Formula & Case & Method & Remark & Result \\
\hline
O at the coincidence interface of Cu(111) with Al-terminated wurtzite AlN(0001) & most stable interstitial site, one solute atom per 0.72 nm², matched at 13:9 surface cells, rotated by 13.9°, AlN strained by -2.2% and -2.2% & r²SCAN & not checked against measurements; an idealized interface, with no sites tried inside the AlN & E_seg relative to an interstitial site in bulk Cu (negative if bound) -2.54 eV \\
polar orthorhombic HfO2 whose cation sites are 6.25% Gd and 3.12% Ce, with 1.56% of the O sites vacant to compensate & stress-free, one quasi-random Hf29Gd2CeO63 cell & r²SCAN & not checked against measurements & orientationally averaged ε∞ 4.74 \\
InGaZnO4 (amorphous) & In atom (neighbours O at 2.10, 2.11, 2.13, 2.16 and 2.35 Å; nearest metal Ga at 3.27 Å; 2.56 Å from the defect) at an O vacancy (charge +2; the missing O was bonded to 3 In and 1 Ga; nearest metals In at 2.2 Å, Ga at 2.4 Å, In at 2.4 Å, In at 2.6 Å and Ga at 3.4 Å) & HSE06 ΔSCF on r2SCAN geometries & not checked against measurements; a learned potential made the glass; without the cell's charged background, about 0.2 eV higher per unit of positive charge & ΔEB(In 3d) with respect to the pristine-film In average 0.80 eV \\
gaseous Ta(NMe2)2⁻ & anion of: bis(dimethylamido)tantalum & ωB97M-V//ωB97X-D3(BJ) & - & ground-state multiplicity 3 \\
free-standing monolayer 1H-MoS2 with one Re_Mo substitutional defect and one adsorbed Ta atom & - & r2SCAN+rVV10 & not checked against measurements & activation energy for penetration of the sheet from the site where it lands 2.86 eV \\
threefold-coordinated Ge atom with one dangling bond and three O neighbours, near the interface between GeO2 and Ge(111) & 5.9 Å into the amorphous GeO2 from interface 2, total charge 0, reaction: Ge• + H2 → Ge-H + H & r2SCAN + transition-state theory with a kT/h prefactor & one path at one site in one model; not checked against measurements & log10 of the ZPE-corrected forward rate constant in s⁻¹ at 125 °C 0.4; log10 of the ZPE-corrected forward rate constant in s⁻¹ at 400 °C 5.8 \\
hydroxylated bixbyite In2O3(111), with 3.4 bridging OH per nm² & reaction OH* + MeSO3H → O3SMe* + H2O (surface group's replacement), 1.78 nm² cell & r2SCAN+rVV10 & the saddle covers only a later part of the step & ZPVE correction to the barrier height, referenced to the path's starting point -0.03 eV; zero-point energy correction to the transition-state energy relative to the separated reactants 0.02 eV \\
amorphous SiO2 of low density & one CH4 molecule, at one cell's lowest site, centred 3.2 Å from the nearest atom of the undisturbed glass, closest contact H to O 2.68 Å, at rest & r2SCAN+rVV10 & the glass is a bond-switching model & 13th highest harmonic frequency of the guest (host atoms fixed) 120 cm⁻¹; 14th highest harmonic frequency of the guest (host atoms fixed) 90 cm⁻¹; 15th highest harmonic frequency of the guest (host atoms fixed) 80 cm⁻¹ \\
octahedral-to-trigonal-bipyramidal conversion of singlet [Sc(OH)4(H2O)2]⁻ into singlet [Sc(OH)4(H2O)]⁻ in water & balanced by liquid water & ωB97M-V/SMD//B3LYP-D4 with 12 explicit outer waters and a learned potential's vibrations & not checked against measurements; unsure by about 10 kJ/mol & standard free energy change ΔG° at 25 °C 11.0 kJ/mol \\
antipolar orthorhombic (Pbca) ZrO2 with Sr on 3.12% of the cation sites and compensating vacancies on 1.56% of the O sites & clamped to the polar phase's (001) plane at +2% biaxial strain, in its own lowest orientation, one quasi-random Zr31SrO63 cell & GGA-PBEsol & not checked against measurements & energy relative to the polar orthorhombic Pca2_1 film -21.8 meV per formula unit \\
HfO2:Ca (Pca2₁, 6.25% cation-site substitution, 3.12% of O sites vacant for charge balance) & (001) film at 0% biaxial strain, one quasi-random Hf30Ca2O62 cell & r2SCAN+rVV10 & not checked against measurements & calculated bandgap energy (counting any defect levels) 4.0 eV \\
amorphous multicomponent oxide with In, Ga and Zn cations in a mole ratio of 3:1:1 & O atom (neighbours Ga at 1.95 Å (which has 4 O), In at 2.15 Å (5 O), In at 2.18 Å (5 O), In at 2.25 Å (6 O)), defect-free, quenched sample 4, 1 eV broadening, energy scale calibrated to ZnO's measured peak & LAK with a full core hole on r2SCAN geometries & not checked against measurements; a learned potential made the glass & σ_peak (O K-edge absorption, 1st of 3 peaks) 1.21 Mb; O K-edge XANES peak height (absolute cross section, 2nd of 3 peaks) 0.68 Mb; maximum cross-section of the 3rd of 3 peaks in the O K-edge absorption spectrum 0.65 Mb \\
0.25 ML O(hcp)/Ru(0001)-(2×2) & O atom (bonded to C, and to Ru of the surface) of intact adsorbed HCOOH, coverage 0.99 per nm² & r2SCAN+rVV10 & - & d_O-C 1.23 angstrom; length of the O-Ru bond to the substrate 2.15 angstrom; height above the topmost non-hydrogen atom of the adsorbate-free surface 1.0 angstrom \\
clean (111) surface of copper & bis(cyclopentadienyl)ruthenium adsorbed on a full inhibitor layer of ethanol (bound by EtOH → C2H5O* + ½ H2; 4.7 per nm²), less one molecule per cell,, 1.48 nm² cell & r2SCAN+rVV10 & - & nearest-neighbor distance from the molecule's H to surface Cu 2.65 angstrom; Ru height of the precursor above the pristine layer's top heavy atom 1.3 angstrom; Bader charge of the adsorbate -0.03 e \\
Mg-doped orthorhombic Pbcn HfO2 with 3.12% of cation sites doped and charge-compensating O vacancies on 1.56% of O sites & clamped to the polar phase's (001) plane at -2% biaxial strain, in its own lowest orientation, one quasi-random Hf31MgO63 cell & GGA-PBEsol & not checked against measurements & energy relative to the polar orthorhombic Pca2_1 film 43.1 meV per formula unit \\
gaseous Ir(CO)(PH3) & name: carbonyl(phosphine)iridium & B2GP-PLYP-D3(BJ)//ωB97X-D3(BJ) & not checked against measurements; includes a large, rough spin-orbit shift & IE_ad 7.61 eV; vertical electron affinity (VEA) 1.04 eV; adiabatic EA 1.49 eV \\
baddeleyite-type hafnium dioxide & interstitial Pd diffusion, path: the lowest for long-range travel within one plane, charge 0 & GGA-PBEsol & not checked against measurements & lowest eigenvalue of the saddle-point elastic dipole tensor relative to the orientation-averaged ground state (positive for lattice expansion) 2.4 eV; middle principal value of the elastic dipole difference between the transition state and the orientational average of the ground state, positive for expansion 13.4 eV; maximum eigenvalue of the elastic dipole difference P_saddle − ⟨Pgs⟩, with ⟨ ⟩ the average over orientations (positive = expansive) 24.9 eV \\
gas-phase reaction Al(C2H5)2Br → Al(C2H5)2 + Br & - & CCSD(T)//PBE0-D3(BJ) & not checked against measurements & reaction enthalpy at 298 K 445.4 kJ/mol \\
Si0.5Ge0.5(100)-(2×1), with one H on each dimer atom, after replacing 6.5 H per nm² by Cl & removal of one surface atom as GeCl4(g), 1.23 nm² cell & r2SCAN+rVV10 & not checked against measurements; an upper bound; one random arrangement of the alloy & energy required for removal at the least strongly held site found, any ligands being taken from the surface 7.02 eV \\
reaction [Co(H2O)6]²⁺ + CH5N ⇌ [Co(CH5N)(H2O)5]²⁺ + H2O in aqueous solution & ligand, in any protonation state: methylamine & ωB97M-V/C-PCM//B3LYP-D4 with no outer waters & the same calculation in ωB97M-V/SMD missed its lab check & log10 of the stability constant at 25 °C 4.7 \\
amorphous Ga2O3 & Ga atom (bonded to 4 O; 2.57 Å from the defect) at interstitial H (charge -1; as H on metal; nearest metals Ga at 1.7 Å, Ga at 1.8 Å, Ga at 2.6 Å, Ga at 3.2 Å and Ga at 3.4 Å) & LAK on r2SCAN geometries & such values missed their lab check; a learned potential made the glass; usually not the lowest form at this charge & ⁷¹Ga NMR quadrupolar coupling parameter C_Q -16.3 MHz \\
amorphous multicomponent oxide with In, Ga and Zn cations in a mole ratio of 2:1:3 & O atom (neighbours Ga at 1.84 Å (which has 4 O), Zn at 1.95 Å (4 O), In at 2.19 Å (6 O); 3.5 Å from the defect) at an O vacancy holding one H (charge -1; as H on metal; the missing O was bonded to 1 In, 1 Ga and 2 Zn; nearest metals In at 1.9 Å, Ga at 1.9 Å, Zn at 2.4 Å, Zn at 2.4 Å and Zn at 3.4 Å) & LAK on r2SCAN geometries & such values missed their lab check; a learned potential made the glass; it may ionize in a larger cell; metals trap two of the electrons, and in HSE06 such forms are almost never as stable as charge +1 & C_Q (e²qQ/h) of ¹⁷O 3.80 MHz; η (EFG) 0.64 \\
ion-pair production in the gas phase (e + TeOF → TeF⁺ + O⁻ + e) & - & r2SCAN-D4//ωB97X-D3(BJ) & not checked against measurements & reaction threshold energy from thermochemistry at 0 K 11.76 eV \\
vacant O site near the boundary between non-crystalline HfO2 and non-crystalline InGaZnO4 & 0.5 Å into the amorphous InGaZnO4 from interface 2, total charge 0, reaction: the O vacancy + H2 → 2 H on its cations & HISS + transition-state theory with a kT/h prefactor & one path at one site in one model; the H2 is bound to the site; not checked against measurements & log10 of the backward rate constant in s⁻¹, including ZPE correction, at 125 °C 1.1; log10 of the backward rate constant in s⁻¹, including ZPE correction, at 400 °C 6.1 \\